DFT results

| crystal | space group | case | theory | remark | electronic density of states near the Fermi level (within about 0.4 eV) [states/eV per atom] | spin polarisation near the Fermi level [%] | total magnetic moment per cell [Bohr magnetons] | maximum spin magnetic moment on a single atom [Bohr magnetons] |
|---|---|---|---|---|---|---|---|---|
| Mn11Si5 | Pm-3m | Al substituting for Si (site 1 of 3), 1 in 10 | r²SCAN+rVV10 | doubtful | 0.565 | 94.82 | 1.001 | 3.117 |
| tetragonal dicobalt boride | I4/mcm | N on the B site (NB), 1 in 8 | DFT-HSE06 | doubtful: the cell isn't fully relaxed | 0.237 | -12.21 | 28.14 | 2.038 |